Computed values

methylated amorphous SiO2 (a model of SiOCH), with 2.8 Si-CH3 and 1.4 OH per nm², reaction [C2H3O2]* + Ru(dmbd)(CO)3 → [C2H3O2]Ru(dmbd)(CO)2* + CO (Ru(dmbd)(CO)3 = tricarbonyl(2,3-dimethylbutadiene)ruthenium) at a full inhibitor layer of acetic acid (bound by AcOH + OH* → C2H3O2* + H2O; 0.7 per nm²), 1.45 nm² cell, gas at 10 Pa
functional: transition-state theory on r²SCAN+rVV10
remark: not checked against measurements; from a constrained structure, not a true saddle; one patch of a glass that a learned potential made; the slab may have a lower form; with estimated vibrations
log₁₀ of the net reaction rate per surface site (s⁻¹) at 150 °C, side reactions ignored: -18.9
log₁₀ of the net reaction rate per surface site (s⁻¹) at 250 °C, side reactions ignored: -15.8
log₁₀ of the net reaction rate per surface site (s⁻¹) at 350 °C, side reactions ignored: -13.7

Cu (111), bare, reaction RuO4 → RuO3* + O* at a full inhibitor layer of butanethiol (bound by BuSH → C4H9S* + ½ H2; 6.1 per nm²), 1.48 nm² slab cell, gas phase at 10 Pa
functional: transition-state theory on optB88-vdW//r²SCAN+rVV10
remark: not checked against measurements; from a constrained structure, not a true saddle; includes a rearrangement of the surface; the adsorbed precursor is ionized, so this holds only at about one per cell; the inhibitors move aside, over an unknown barrier; the top may be a constrained point on the way into the layer; with estimated vibrations
log₁₀ of the net reaction rate per surface site (s⁻¹) at 150 °C, side reactions ignored: -6.1
log₁₀ of the net reaction rate per surface site (s⁻¹) at 250 °C, side reactions ignored: -4.7
log₁₀ of the net reaction rate per surface site (s⁻¹) at 350 °C, side reactions ignored: -3.7

W (110), bare, reaction MoOCl4 → MoOCl3* + Cl* at a full inhibitor layer of ethanol (bound by EtOH → C2H5O* + ½ H2; 6.7 per nm²), 1.48 nm² slab cell, gas phase at 10 Pa
functional: transition-state theory on rev-vdW-DF2//r²SCAN+rVV10
remark: not checked against measurements; each molecule is taken to wait as the bound ion; from a constrained structure, not a true saddle; includes a rearrangement of the surface; the adsorbed precursor is ionized, so this holds only at about one per cell; the top may be a constrained point on the way into the layer; with estimated vibrations
log₁₀ of the net reaction rate per surface site (s⁻¹) at 250 °C, side reactions ignored: -7.9
log₁₀ of the net reaction rate per surface site (s⁻¹) at 400 °C, side reactions ignored: -3.5
log₁₀ of the net reaction rate per surface site (s⁻¹) at 550 °C, side reactions ignored: -2.6

clean (100) surface of TiN, reaction [C4H9S]* + Mo(MeCp)(CO)2(NO) → [C4H9S]Mo(MeCp)(CO)(NO)* + CO (Mo(MeCp)(CO)2(NO) = dicarbonyl(methylcyclopentadienyl)(nitrosyl)molybdenum) at a full inhibitor layer of butanethiol (bound by BuSH → C4H9S* + ½ H2; 5.6 per nm²), less one molecule per cell,, 1.78 nm² slab cell, gas phase at 10 Pa
functional: transition-state theory on rev-vdW-DF2//r²SCAN+rVV10
remark: not checked against measurements; an unconfirmed saddle; other bonds change too; the reference layer relaxed to a lower form; with estimated vibrations
log₁₀ of the net reaction rate per surface site (s⁻¹) at 150 °C, side reactions ignored: -27.9
log₁₀ of the net reaction rate per surface site (s⁻¹) at 250 °C, side reactions ignored: -23.3
log₁₀ of the net reaction rate per surface site (s⁻¹) at 350 °C, side reactions ignored: -20.1